DFT results

HSE06 run on Bi2O9Si3 in P6_3/m finished: formation energy = -2.32 eV per atom
r2SCAN+SOC run on BBa2Ge2Ir2 in C2/m (remark: doubtful: it includes the strain energy of another functional's geometry) finished: formation energy = -0.71 eV per atom
LDA run on CsI6NbRb in F-43m finished: formation energy = -1.32 eV per atom
PBEsol+D3(BJ) run on ordered Sn0.5Si2.5N4 in Pm finished: formation energy = -1.12 eV per atom
LDA run on Al2Ga3N2Sb3 in Cm (remark: doubtful: it includes the strain energy of another functional's geometry) finished: formation energy = -0.26 eV per atom
r2SCAN+D3(BJ) run on Pd5Se2Sn in I4/mmm finished: formation energy = -0.42 eV per atom
PBEsol run on Ba4SnGeO8 in Pm finished: formation energy = -2.43 eV per atom
MACE-MPA-0 (machine-learned potential) run on SSe4Sn4 in Cm finished: formation energy = -0.39 eV per atom
r2SCAN-L run on GaHf4N2Sn in P-6m2 (remark: doubtful: it includes the strain energy of another functional's geometry) finished: formation energy = -1.11 eV per atom
r2SCAN run on AuCo2In6Pd in Pm finished: formation energy = -0.13 eV per atom
OFR2 run on Zr3TiMo2N6 in C2/m (remark: doubtful: it includes the strain energy of another functional's geometry) finished: formation energy = -1.26 eV per atom
PET-MAD-S 1.6 (machine-learned potential) run on Ta4GaSe4S4 in F-43m finished: formation energy = -1.05 eV per atom
OFR2 run on ScZr2Al3 in Imma (remark: doubtful: it includes the strain energy of another functional's geometry) finished: formation energy = -0.46 eV per atom
r2SCAN+D3(BJ) run on In4SbSe3 in I4/mmm finished: formation energy = -0.48 eV per atom
HSE06 run on CaCsH4Rb in Cmcm finished: formation energy = -0.36 eV per atom
SOGGA run on IrRhSi2Zn4 in P-6m2 (remark: doubtful: it includes the strain energy of another functional's geometry) finished: formation energy = -0.44 eV per atom